Simulation summary

RPBE//rev-vdW-DF2 predicts that the reaction AlH(N(CH3)3)* → Al(N(CH3)3)* + H* on Al-terminated γ-TiAl(110) (remark: this method puts whole depositions too far uphill) has a Δ_rE for separately adsorbed species of -0.26 eV.
HSE predicts that the V_Zn–Sn_In complex in monoclinic InGaZnO₄ (space group P2/m) (Ga and Zn ordered in rows, charge 0, spin 1/2, on the In site with 6 O at a mean 2.19 Å, about C1 symmetry, nucleus: O with 2 Ga at 1.89 to 1.91 Å and 1 Zn at 2.04 Å, 2.71 Å from the atom with the most spin) (remark: this charge is never the stable one) has an oxygen-17 hyperfine interaction tensor eigenvalue closest to zero of 2.94 MHz, a principal component of A(¹⁷O) with the second-largest magnitude of 3.27 MHz, an oxygen-17 hyperfine interaction tensor eigenvalue farthest from zero of -14.5 MHz and a core spin-polarisation contribution to A_iso(¹⁷O) of 4.60 MHz.